[ωB97M-V//r2SCAN+rVV10] Cl-covered Ge(110), reaction AsH3(g) + Cl* → AsH2* + HCl(g) (exchange with a surface group; the two bonds swap partners) at a surface Ge atom, 1.36 nm² cell (remark: not checked against measurements; includes the strain of a crowded layer): barrier height referenced to the adsorbed state = 2.31 eV, TS energy vs. separated reactants = 2.09 eV, reverse reaction barrier relative to the adsorbed product state = 2.50 eV, overall activation energy, largest rise from any state to a later one, with desorption included = 2.31 eV
[rev-vdW-DF2//r2SCAN+rVV10] hydroxylated α-cristobalite SiO2(101) (single silanols, 4.9 OH/nm²), reaction O-H* + Ti(OtBu)4 → O-Ti(OtBu)3* + tBuOH (first ligand exchange), A_cell = 1.63 nm² (remark: r2SCAN+rVV10 missed its lab check on barriers): E_act (adsorbed reactants → TS) = 0.52 eV, energy of the transition state with respect to the infinitely separated reactants = -0.69 eV, reverse barrier height measured from the adsorbed product state = 0.11 eV, overall activation energy (maximum energy increase from any state to any later state, including desorption) = 0.52 eV
[HSE06-D3(BJ)//r2SCAN+rVV10 with a CCSD(T) cluster correction] β-Si3N4(0001) with 6.0 NH2 and 6.0 NH per nm², etch step (*N)2(*NH)Sn(NH2) + HF(g) + H2O(g) → (*N)2(*NH)SnF + H2O(g) + NH3(g) (HF replacing NH2, with H2O as the proton's relay; Sn in place of the reacting Si atom), 1.50 nm² cell (remark: r2SCAN+rVV10 missed its lab check on barriers; a proton is already shared or passed in the adsorbed state): E_act (adsorbed reactants → TS) = 0.50 eV
[RPBE//r2SCAN+rVV10] H/Si(100)-(2×1) with one H at each end of every dimer, reaction Si-H* + BCl3 → Si-Cl* + BHCl2 (ligand's swap with surface hydrogen), A_cell = 1.18 nm² (remark: not checked against measurements): E_act (adsorbed reactants → TS) = 0.99 eV, energy of the transition state with respect to the infinitely separated reactants = 1.20 eV, reverse barrier height measured from the adsorbed product state = 0.69 eV, overall activation energy (maximum energy increase from any state to any later state, including desorption) = 1.20 eV
[RPBE//r2SCAN+rVV10] bare m-HfO2(-111), reaction N2H4 → NHNH2* + H* (dissociative adsorption), A_cell = 1.31 nm² (remark: r2SCAN+rVV10 missed its lab check on barriers; a higher saddle may lie on the way): E_act (adsorbed reactants → TS) = 0.80 eV, energy of the transition state with respect to the infinitely separated reactants = -0.15 eV, energy barrier in the reverse direction = 0.00 eV